Calculated properties

the bismuth telluride/tungsten diselenide vdW heterojunction was studied in r2SCAN+rVV10, where its binding energy per unit area equals 15.2 meV/Å^2, its d_interlayer equals 3.60 angstrom and its interfacial dipole step ΔV equals 0.0380 eV.
Within r2SCAN+rVV10, the cadmium iodide/PbFI vdW heterojunction is found to have a binding energy per unit area of 9.27 meV/Å^2, a d_interlayer of 3.83 angstrom and an interfacial dipole step ΔV of 0.0384 eV.